Calculated properties

TASK gives F-decorated O vacancy near the interface of amorphous SiO<sub>2</sub> on amorphous InGaZnO<sub>4</sub> (interface model 2) (5.7 Å into the amorphous SiO2 from interface 2) (remark: one site in one model; shallow levels aren't counted) a stable charge across the gap of amorphous InGaZnO4 of 1 e.
HISS predicts that an O-vacancy defect with H and F added, near the a-Al<sub>2</sub>O<sub>3</sub>/a-InGaZnO<sub>4</sub> heterointerface (0.2 Å into the amorphous InGaZnO4 from interface 1) (remark: one site in one model; shallow levels aren't counted) has a stable charge across the gap of amorphous InGaZnO4 of 2 e.
r²SCAN predicts that an O vacancy near the interface of amorphous HfO2 on amorphous InGaZnO4 (0.1 Å into the amorphous InGaZnO4 from interface 2, at a site bonded to 2 Hf + 1 In + 1 Zn) (remark: one site in one model; shallow levels aren't counted; a nearby site is lower; a lower state of another sort isn't counted; a lower structure may be missing) has a stable charge across the gap of amorphous InGaZnO4 of 2 e.